| Compound | Space group | Case | lab value | Method | Work function [eV] |
|---|---|---|---|---|---|
| hexagonal AuHg2 intermetallic | P63/mmc | (0001)-oriented surface | - | r2SCAN+rVV10 | 4.31 |
| corundum-type Ti2O3(11-20) surface | R-3c | - | Ti2O3 (R-3c): work function 3.9 eV (single crystal, (10-12) face, UHV cleaved) | r2SCAN | 3.78 |
| tetragonal ZrAs2 (zirconium arsenide) | P4/nmm | (001)-oriented surface | - | r2SCAN | 5.42 |
| Ru2ZnSn | P63/mmc | (11-20) surface | - | r2SCAN+rVV10 | 4.69 |